First-principles data

Formula, System, Method, Remark, Result
the reaction HCHO* → CH2* + O* on Ru(0001) precovered with 1.3 PhEt per nm², "1.59 nm² cell, PhEt: ethylbenzene", harmonic transition-state theory on rev-vdW-DF2, this method missed its lab check on clean surfaces' barriers, "log10 k_fwd (s⁻¹) at 200 °C 2.4; log10 k_fwd (s⁻¹) at 300 °C 4.3; log10 k_fwd (s⁻¹) at 400 °C 5.6; log10(k_rev/s⁻¹) at 300 °C, per site at unit coverages -4.9"
reaction Co(acac)2* → Co(CH3C(O)CHC(CH2)O)(acac)* + H* on Si-terminated CoSi2(111) precovered with 2.7 N(CH3)2 per nm², "1.49 nm² cell, acac: acetylacetonate", harmonic transition-state theory on RPBE//rev-vdW-DF2, "may be too fast, as any rise to the separated fragments isn't counted; the reactant is unbound in this method, so this means little", log10 k_fwd (s⁻¹) at 200 °C 2.1; log10 k_fwd (s⁻¹) at 300 °C 3.8; log10 k_fwd (s⁻¹) at 400 °C 5.0
*MoO₂I₂ + *Si → *MoO₂I + *SiI on Mo(111), -, harmonic transition-state theory on RPBE//rev-vdW-DF2, "a bond is so stretched that an adsorbate may be little more than its pieces; no saddle, and the path may rise further; a reactant or product has no intact minimum", "log10 of the forward rate constant in s⁻¹ at 200 °C, per site at unit coverages 0.9; log10 of the forward rate constant in s⁻¹ at 300 °C, per site at unit coverages 2.9; log10 of the forward rate constant in s⁻¹ at 400 °C, per site at unit coverages 4.3"
reaction RhCp(CO)2* → RhCp(CO)* + CO* on Rh(211) precovered with 7.3 CO per nm², surface cell area 1.78 nm², harmonic transition-state theory on rev-vdW-DF2, "this method missed its lab check on clean surfaces' barriers; may be too fast, as any rise to the separated fragments isn't counted", "log10 k_fwd (s⁻¹) at 200 °C 11.7; log10 k_fwd (s⁻¹) at 300 °C 11.9; log10 k_fwd (s⁻¹) at 400 °C 12.1; log10 of the probability of reaction per impinging gas molecule at 300 °C, provided the layer does not block it 0.0"
reaction RuCp2* → Ru(Cp)* + (Cp)* on Al-terminated RuAl(100) precovered with 14.9 Al per nm², surface cell area 1.61 nm², harmonic transition-state theory on r2SCAN+rVV10//rev-vdW-DF2, "the same calculation in rev-vdW-DF2 missed its lab check on clean surfaces' barriers; the layer is metastable; DFT didn't follow the whole path; may be too fast, as any rise to the separated fragments isn't counted", log10 k_fwd (s⁻¹) at 200 °C 11.9; log10 k_fwd (s⁻¹) at 300 °C 12.1; log10 k_fwd (s⁻¹) at 400 °C 12.2; log10 of the reaction probability per gas-surface collision at 300 °C 0.0
reaction AlCpCl* → Al(Cp)* + Cl* on Al-terminated NiAl(100), -, harmonic transition-state theory on r2SCAN+rVV10//rev-vdW-DF2, "the same calculation in rev-vdW-DF2 missed its lab check on barriers; an adsorbate's ring lies on the surface, and has nearly left its metal", "log10 k_fwd (s⁻¹) at 200 °C 8.5; log10 k_fwd (s⁻¹) at 300 °C 9.3; log10 k_fwd (s⁻¹) at 400 °C 9.8; log10(k_rev/s⁻¹) at 300 °C, per site at unit coverages 8.0"
"loss of the cyclic CCHCHCHCH ligand from adsorbed Ir(cyclo-CCHCHCHCH) to the Ir(211) surface, leaving Ir*", -, harmonic transition-state theory on RPBE//rev-vdW-DF2, "an adsorbate's ring lies on the surface, and has nearly left its metal", log10 k_fwd (s⁻¹) at 200 °C -0.8; log10 k_fwd (s⁻¹) at 300 °C 1.7; log10 k_fwd (s⁻¹) at 400 °C 3.4
decomposition of SiH₃Cl* to SiH₂Cl* + H* over silicon-terminated tetragonal WSi₂(112) with preadsorbed oxygen (12.9 atoms/nm²), surface cell area 1.24 nm², harmonic transition-state theory on RPBE//rev-vdW-DF2, "the surface itself rearranges; it may split as it lands; may include a further rebuilding of the surface; the reactant is unbound in this method, so this means little", log10 k_fwd (s⁻¹) at 200 °C -3.4; log10 k_fwd (s⁻¹) at 300 °C -0.7; log10 k_fwd (s⁻¹) at 400 °C 1.2
the reaction PH3* → PH2* + H* on Al/Cu-terminated η2-CuAl(001) (axes b < c < a), -, harmonic transition-state theory on r2SCAN+rVV10//rev-vdW-DF2, the same calculation in rev-vdW-DF2 missed its lab check on barriers, "log10 k_fwd (s⁻¹) at 200 °C 6.5; log10 k_fwd (s⁻¹) at 300 °C 7.5; log10 k_fwd (s⁻¹) at 400 °C 8.2; log10(k_rev/s⁻¹) at 300 °C, per site at unit coverages 1.5; log10 of the reaction probability per gas-surface collision at 300 °C -1.7"
reaction Hf(CH3O)(MeCp)* → Hf(CH3O)* + (MeCp)* on Hf/N-terminated HfN(100), -, harmonic transition-state theory on optB88-vdW//rev-vdW-DF2, the same calculation in rev-vdW-DF2 missed its lab check on barriers, "log10 k_fwd (s⁻¹) at 200 °C -7.5; log10 k_fwd (s⁻¹) at 300 °C -4.0; log10 k_fwd (s⁻¹) at 400 °C -1.5; log10(k_rev/s⁻¹) at 300 °C, per site at unit coverages 6.9"
dissociation of adsorbed Si₂Cl₆ into adsorbed SiCl₂SiCl₃ and Cl on CO-precovered Ni/Si-terminated NiSi(111) (6.9 CO/nm²), surface cell area 1.16 nm², harmonic transition-state theory on optB88-vdW//rev-vdW-DF2, "the same calculation in rev-vdW-DF2 missed its lab check on clean surfaces' barriers; the surface itself rearranges; the barrier may be too low, as DFT didn't follow the whole path; may be too fast, as any rise to the separated fragments isn't counted", "log10 k_fwd (s⁻¹) at 200 °C -3.6; log10 k_fwd (s⁻¹) at 300 °C -0.7; log10 k_fwd (s⁻¹) at 400 °C 1.3; log10 of the probability of reaction per impinging gas molecule at 300 °C, provided the layer does not block it -11.0"
"HfSi(210) surface reaction SiClOCH₃* → SiOCH₃* + Cl* (Si-terminated slab, cell edges b < c < a)", -, harmonic transition-state theory on optB88-vdW//rev-vdW-DF2, the same calculation in rev-vdW-DF2 missed its lab check on barriers, "log10 k_fwd (s⁻¹) at 200 °C 12.5; log10 k_fwd (s⁻¹) at 300 °C 12.6; log10 k_fwd (s⁻¹) at 400 °C 12.6; log10(k_rev/s⁻¹) at 300 °C, per site at unit coverages 10.0"
the reaction Al(hfac)I* → AlI* + hfac* on Al/Cu-terminated θ-CuAl2(101), hfac: hexafluoroacetylacetonate, harmonic transition-state theory on rev-vdW-DF2, this method missed its lab check on barriers; the surface itself rearranges, "log10 k_fwd (s⁻¹) at 200 °C -1.0; log10 k_fwd (s⁻¹) at 300 °C 1.5; log10 k_fwd (s⁻¹) at 400 °C 3.3; log10(k_rev/s⁻¹) at 300 °C, per site at unit coverages 7.9"
TiF₂(a) → TiF(a) + F(a) on Al-terminated Al₃Ti(110) predosed to a coverage of 10.7 C atoms/nm², surface cell area 1.4 nm², harmonic transition-state theory on rev-vdW-DF2, "this method missed its lab check on clean surfaces' barriers; the surface itself rearranges; the layer rearranges into a lower form than its reference; an adsorbed state may be short-lived; the layer has a lower arrangement that the search missed; the saddle has no imaginary mode on a rigid slab; counts from the reactant's rearranged layer; the top may be too high, as its layer is in a higher form than the reactant's; may include a further rebuilding of the surface; the saddle is mainly another motion than the bond's breaking", log10 k_fwd (s⁻¹) at 200 °C 5.8; log10 k_fwd (s⁻¹) at 300 °C 7.1; log10 k_fwd (s⁻¹) at 400 °C 8.0
the reaction CHOH* → HCO* + H* on Si/Ti-terminated C54-TiSi2(131) (axes a < b < c), -, harmonic transition-state theory on RPBE//rev-vdW-DF2, -, "log10 k_fwd (s⁻¹) at 200 °C 8.2; log10 k_fwd (s⁻¹) at 300 °C 9.0; log10 k_fwd (s⁻¹) at 400 °C 9.6; log10(k_rev/s⁻¹) at 300 °C, per site at unit coverages 1.7"
NO(a) → N(a) + O(a) dissociation step on the Pt(111) facet, -, harmonic transition-state theory on r2SCAN+rVV10//rev-vdW-DF2, the same calculation in rev-vdW-DF2 missed its lab check on barriers, "log10 k_fwd (s⁻¹) at 200 °C -9.2; log10 k_fwd (s⁻¹) at 300 °C -5.4; log10 k_fwd (s⁻¹) at 400 °C -2.7; log10(k_rev/s⁻¹) at 300 °C, per site at unit coverages -8.1"
the reaction AlCpI* → AlI* + (Cp)* on Al-terminated D023-ZrAl3(110), -, harmonic transition-state theory on rev-vdW-DF2, this method missed its lab check on barriers, "log10 k_fwd (s⁻¹) at 200 °C 9.0; log10 k_fwd (s⁻¹) at 300 °C 9.6; log10 k_fwd (s⁻¹) at 400 °C 10.0; log10(k_rev/s⁻¹) at 300 °C, per site at unit coverages 11.7"
splitting of chemisorbed SiClI into adsorbed SiCl and an iodine adatom on Si-terminated Mo₅Si₃(110), -, harmonic transition-state theory on optB88-vdW//rev-vdW-DF2, the same calculation in rev-vdW-DF2 missed its lab check on barriers, "log10 k_fwd (s⁻¹) at 200 °C 9.1; log10 k_fwd (s⁻¹) at 300 °C 9.7; log10 k_fwd (s⁻¹) at 400 °C 10.1; log10(k_rev/s⁻¹) at 300 °C, per site at unit coverages 4.6"